Calculated properties

[r2SCAN+SOC] triclinic Sc2HfZr2Co2 (P1, triclinic): calculated band gap = 0.0 eV
[rev-vdW-DF2] ZrMo2O8 (P-3m1), +2% uniaxial strain along [1-100]: calculated band gap = 3.1 eV
[GW (G0W0@r2SCAN)] rhombohedral ordered In0.75Ga0.25Se (R3m, rhombohedral), (0001) plane strained biaxially by +2%, remaining dimensions unchanged: calculated band gap = 1.0 eV
[GGA-PBEsol] brunogeierite (GeFe2O4), (111)-plane biaxial strain: -3%: calculated band gap = 0.0 eV [measured: unstrained GeFe2O4 (spinel, Fd-3m): optical gap = 2.3 eV (single crystal, approximate, optical absorption edge)]
[HSE06] tetragonal Ag2LiSbS4 (I-42m, tetragonal): calculated band gap = 1.8 eV
[HISS] WMo2S6, 2D slab, biaxial in-plane strain ε = +1.5%: calculated band gap = 1.9 eV
[LDA] tetragonal Zn4SSePo2 (I-42m, tetragonal), ε = +3% along [110], all other strain components zero: calculated band gap = 0.0 eV
[RS-DDH] monoclinic Sr2ZnO2I2 (C2/m, monoclinic): calculated band gap = 5.0 eV
[r²SCAN] tetragonal NiAg3 (I4/mmm, tetragonal): calculated band gap = 0.0 eV
[HSE06] trigonal Na2LiCoH6 (P-3m1, trigonal): calculated band gap = 4.2 eV
[RS-DDH] cubic CsVCl6 (F-43m, cubic): calculated band gap = 3.6 eV
[vdW-DF-cx] Pd2Ag (I4/mmm): calculated band gap = 0.0 eV
[PBEsol+DMFT] HfMnSb (P4/nmm), on the lattice of TiMnSb: calculated band gap = 0.0 eV
[r²SCAN] AuAgC4P4 (P2/c): calculated band gap = 1.3 eV
[GGA-PBEsol] tetragonal ordered Ba0.75Ca0.25S (P4/mmm, tetragonal): calculated band gap = 1.9 eV
[LDA] Ru2Al3 (I4/mmm), +1.5% uniaxial strain along [100]: calculated band gap = 0.0 eV